Calculated properties

AgCNTe (space group Pnnm) | HSE06 hybrid DFT | volume: 28 Å³ per atom
Ca2CeAgS4 (space group P2/m) | DFT (PBEsol) | theoretical bandgap: 0.0 eV
MgPb<sub>5</sub>Se<sub>3</sub>Te<sub>3</sub> (space group P3m1), under biaxial strain of -4.5% in the (11-20) plane | PET-OMat-S (machine-learned potential) | volume: 30 Å³ per atom
Ge6SSe2Te3 (space group C2/m) | r2SCAN meta-GGA | theoretical bandgap: 0.3 eV